ordered Mg0.5Zn0.5Se (space group P-4m2), antimony replacing zinc (Sb_Zn), alloy with ordered site occupancies by HSE → nearest-neighbor Sb-Se distance (charge state +3) 2.51 Å, distance of the Sb atom from the lattice site, charge +3 0.02 Å, nearest-neighbor Sb-Se distance (charge state +2) 2.64 Å, distance of the Sb atom from the lattice site, charge +2 0.01 Å, nearest-neighbor Sb-Se distance (charge state +1) 2.73 Å, distance of the Sb atom from the lattice site, charge +1 0.02 Å
ordered Mg0.25Zn0.75Se (space group P-43m), antimony replacing zinc (Sb_Zn), alloy with ordered site occupancies by HSE → nearest-neighbor Sb-Se distance (charge state 0) 2.73 Å, distance of the Sb atom from the lattice site, charge 0 0.76 Å, nearest-neighbor Sb-Zn distance (charge state -1) 2.66 Å, distance of the Sb atom from the lattice site, charge -1 0.79 Å